Computed values

Compound, Space group, Case, Functional, Work function φ [eV]
rhombohedral CuRh4, R-3m, (01-15)-oriented surface, r2SCAN, 5.07
tetragonal Hf3Se2, I4/mmm, (001)-oriented surface, r²SCAN+D4, 3.93
tetragonal GeIn4La3, I4/mcm, (100)-oriented surface, r²SCAN+rVV10, 3.58
tetragonal In4S, I4/m, (210)-oriented surface, r²SCAN+rVV10, 4.27
tetragonal RuScZn2, I4/mmm, (112)-oriented surface, r2SCAN, 4.38
tetragonal Bi2Li2Sr, P4/nmm, (110)-oriented surface, r2SCAN, 3.90
rhombohedral Pd6Te, R-3m, (10-17)-oriented surface, r2SCAN, 4.86
tetragonal CuPZr4, P4/mcc, (102)-oriented surface, r2SCAN, 3.46